Compound & Space group & Method & Remark & ΔE$_{f}$ [eV per atom] \\
\hline
ScCa$_{3}$Ba$_{4}$Sb$_{4}$ & I$\bar{4}$2m & vdW-DF3-opt1 & - & -0.9 \\
SnCs$_{2}$Cl$_{2}$I$_{2}$ & I4/mmm & TPSS & doubtful: it includes the strain energy of another functional's geometry & -1.5 \\